Computed values

Si$_{2}$H$_{6}$ on NiSi(111), Ni/Si-terminated, precovered with EtCp at 1.9 nm⁻², 1.54 nm² cell | rev-vdW-DF2 | max. Si-H bond length (adsorbate): 1.50 Å | silicon–silicon bond length in the adsorbate: 2.35 Å